According to r²SCAN ΔSCF on r²SCAN+rVV10 geometries, a surface Zr atom (bonded to 6 O, and to B of the adsorbate; 1.5 Å below the adsorbate-free surface's top heavy atom) beside reacted B2H6 (rearranged) on hydroxylated ($\bar{1}$11) face of monoclinic-phase ZrO$_{2}$ bearing 4.5 bridging OH groups per square nanometer (surface concentration Γ = 0.75 nm⁻²) (remark: its lab check passed, but had no case like this; its calibration, in a metal, may not carry over; other products may be lower; less sure for a transition metal in a compound) has a Zr 3d5/2 BE (vs. E$_{vac}$ of the adsorbate-free surface, one-point calibration to experiment) of 186.39 eV.